Computed values

DFT-PBE run on Y4PN3 (space group Pm-3m, #221) (remark: doubtful: the cell and its end members may not have kept one structure) finished: mixing energy relative to YN and YP in the Fm-3m structure = 283.9 meV/atom